{"formula": "LaPdPt2Sn3Y2", "sg": "#38", "xc": "r2SCAN meta-GGA", "wavelength at the reflectance minimum [nm]": 500, "reflectance R(λ_dip) [%]": 44}
{"formula": "GeMg2Ni2", "sg": "#71", "xc": "r2SCAN meta-GGA", "wavelength at the reflectance minimum [nm]": 400, "reflectance R(λ_dip) [%]": 42}
{"formula": "Sc5HfPd6", "sg": "Immm", "xc": "r2SCAN meta-GGA", "wavelength at the reflectance minimum [nm]": 440, "reflectance R(λ_dip) [%]": 20}
{"formula": "SiSnY", "sg": "#63", "xc": "r2SCAN meta-GGA", "wavelength at the reflectance minimum [nm]": 450, "reflectance R(λ_dip) [%]": 48}
{"formula": "FeNbV", "sg": "#74", "xc": "r2SCAN meta-GGA", "wavelength at the reflectance minimum [nm]": 410, "reflectance R(λ_dip) [%]": 55}
{"formula": "ScYZn17", "sg": "#160", "xc": "r2SCAN meta-GGA", "wavelength at the reflectance minimum [nm]": 600, "reflectance R(λ_dip) [%]": 57}
{"formula": "MgNbSc2", "sg": "#65", "xc": "r2SCAN meta-GGA", "wavelength at the reflectance minimum [nm]": 480, "reflectance R(λ_dip) [%]": 51}
{"formula": "Au7BaGe2", "sg": "#65", "xc": "r2SCAN meta-GGA", "wavelength at the reflectance minimum [nm]": 520, "reflectance R(λ_dip) [%]": 41}